compound; system; functional; result; measured
gamma-MoC; under 20 GPa; DFT (PBEsol); "a 2.840 Å; lattice parameter c 2.770 Å; mass per unit volume 9.267 g/cm3; ⟨dNN⟩ 2.146 Å; distance from carbon to the closest atom in its first coordination shell 2.146 Å; longest C bond length in the first coordination shell 2.146 Å"; MoC (γ, hexagonal, P-6m2) at ambient pressure: a = 2.9 Å, density = 8.65 g/cm³
sphalerite ZnTe; -; DFT (PBEsol); "a 6.069 Å; mass per unit volume 5.735 g/cm3; ⟨dNN⟩ 2.628 Å"; a = 6.1 Å (bulk), density = 5.51 g/cm³ (cubic, 298 K)